OFR2 run on Ca₆VO₈ in Fm-3m, point defect Y_Ca, 1-in-12 replacement finished: spin polarisation near the Fermi level = 99.87 %, net spin moment of the cell = 3 μB, largest spin moment on one atom = 1.350 μB
r2SCAN meta-GGA run on Ba₂SiO₄ (dibarium silicate) in P2₁/m finished: formation energy = -3.23 eV per atom [experiment: Ba2SiO4 (Pnma): formation enthalpy -2284.9 kJ/mol (298 K)]
r²SCAN+rVV10 run on ordered GeS₁.₅Te₀.₅, sheet finished: density of states within about 0.4 eV of the Fermi level = 0.201 states/eV per atom
WC run on Ga₅NPAs₃(0 1 0) surface in Imm2, d_slab = 7.6 Å finished: ionization potential = 4.72 eV
r2SCAN meta-GGA run on Ba₃Ni₂O₆(1 0 1) surface in I4/mmm, d_slab = 11.4 Å finished: mean distance to the nearest neighbour = 2.131 Å, distance between the film's outermost nuclei = 10.98 Å, shortest distance between two atoms = 1.790 Å
MACE-MPA-0 (machine-learned potential) run on ordered Si₀.₅Ge₀.₂₅Sn₀.₂₅ in Pmm2, point defect Va_Si× (next to 2 Ge and 2 Si), +1.5% equibiaxial strain parallel to (001) ({001} of the underlying tetragonal lattice), 32-atom simulation cell, pure elements as reservoirs finished: formation energy = 1.78 eV
r2SCAN meta-GGA run on Ta₃GeSi₅(0 0 1) surface in C2, d_slab = 6.6 Å finished: surface energy = 2.48 J/m²
PBEsol+SOC run on ZrVO₄ in C2/m finished: largest spin moment on one atom = 0.954 μB, largest orbital moment on one atom, in size = 0.021 μB
r2SCAN meta-GGA run on TaMoReS₆, point defect Mo_S× (next to 1 Re and 2 Ta) in a sheet, calculated in a cell of 27 atoms finished: net spin moment of the cell = 2 μB, largest spin moment on one atom = 1.860 μB
GGA-PBEsol run on LaIrSbO(1 0 1) surface in P4/nmm, d_slab = 7.6 Å finished: density of states within about 0.2 eV of the Fermi level = 0.236 states/eV per atom
r2SCAN meta-GGA run on Y4N2Te3 in C2/m, (010) surface, 8.1 Å film finished: mean distance to the nearest neighbour = 2.438 Å, distance between the film's outermost nuclei = 6.949 Å, shortest distance between two atoms = 2.083 Å
SevenNet-l3i5 (machine-learned potential) run on C54 TiSi2 in Fddd, Gd substituting for Ti, 1 in 12 finished: substitution energy = 1.37 eV
r2SCAN meta-GGA run on Sr2RhGa6, (10-10) film, about 10 Å thick (on the ordered crystal's own axes), with Sn for the outermost Ga finished: theoretical band gap = 0.00 eV
r2SCAN meta-GGA run on Rh₂Cu₅ in P-1, point defect Zn_Cu (next to 8 Cu and 4 Rh), 1-in-20 replacement finished: substitution energy = -0.71 eV
LAK run on Fe₁₁Co in P-6m2 finished: density of states within about 0.4 eV of the Fermi level = 1.300 states/eV per atom
MACE-MPA-0 (machine-learned potential) run on NiAgCu2 in R3m finished: elastic constant C44 = 38.31 GPa, Poisson's ratio (Hill average) = 0.340, longitudinal speed of sound in a polycrystal = 4.499 km/s, transverse speed of sound in a polycrystal = 2.216 km/s, elastic Debye temperature = 312.1 K
DFT-LDA run on CuAgZnSnS4 in P21 (remark: doubtful: it includes the strain energy of another functional's geometry) finished: formation energy = -0.45 eV per atom
EAM (force field) run on AgCuAl₄ in P3m1 (remark: without LO-TO splitting) finished: highest zone-center phonon frequency = 297 cm⁻¹
r2SCAN meta-GGA run on TaGe2 in P3212, Ga substituting for Ge, 1 in 18 finished: density of states within about 0.4 eV of the Fermi level = 0.299 states/eV per atom
HSE06 hybrid DFT run on Ni₂CuSn in P4/mmm, point defect Va_Ni×, calculated in a cell of 32 atoms finished: density of states within about 0.4 eV of the Fermi level = 0.349 states/eV per atom
GGA-PBEsol run on HgSe in Pmmn, (100) surface, 4.3 Å film finished: ionization potential = 5.52 eV [experiment: HgSe (F-43m): ionisation energy 5.8 eV (photoelectric threshold)]
mTASK run on ZrSn₂S₆ in P-31m, sheet, 3-layer slab finished: ionization potential = 7.25 eV
r²SCAN+rVV10 run on IrP2 in P21/c, Ru substituting for Ir, 1 in 12 finished: substitution energy = 0.99 eV
r2SCAN meta-GGA run on Ti₂WNi(1 1 0) surface in P4/mmm, d_slab = 8.8 Å finished: work function = 4.43 eV